Formula; Symmetry; System; Functional; E_vac − E_CBM [eV]
Ta4Rh5Sb5 (tantalum rhodium antimonide); I-4, No. 82; (110) slab, terminated by a half-occupied layer of Sb, with Rh beneath, from the bulk band edges; HSE06; 3.4
Cu3TaTe3Se; R3m; (0001) surface, ending in Ta over 3 Te, from the bulk band edges; HSE06; 2.3